First-principles data

Cl at the Te position (site 3 of 3) in a sheet of Sb$_{4}$Se$_{3}$Te$_{3}$ (on 1 of 6 sublattice sites) was studied in r2SCAN, where its substitution energy equals -0.13 eV.